Computed values

According to GGA-PBE, intermetallic Fe5Ni(11-20) (space group R-3m) (7.8 Å thin film) has a surface energy of 0.81 J/m2.

At the GGA-PBEsol level, CsCNS(100) (space group Pnma) (8.2 Å thin film) (remark: doubtful: it includes the strain energy of another functional's geometry) shows a surface energy of 0.11 J/m2.